Calculated properties

formula; case; theory; remark; total electron-impact ionization cross section at 70 eV [Å²]; total electron-impact ionization cross section at 100 eV [Å²]; total electron-impact ionization cross section at 200 eV [Å²]; total electron-impact ionization cross section at 500 eV [Å²]; total electron-impact ionization cross section at 1000 eV [Å²]
gaseous [AlMe2Cl]2; name: chlorodimethylaluminium dimer; binary-encounter-Bethe (BEB) theory on Hartree-Fock orbitals with an ωB97M-V threshold; not checked against measurements; 22.9; 22.0; 17.0; 9.75; 5.85